Crystal & Symmetry & Case & Theory & Theoretical band gap [eV] \\
\hline
Sr$_{2}$NiO$_{3}$Cl & P4/nmm, tetragonal & - & r2SCAN+rVV10 & 0.00 \\
MgHgZnTe3 & Cm & (010) surface, 4.5 Å film & HSE06 & 2.82 \\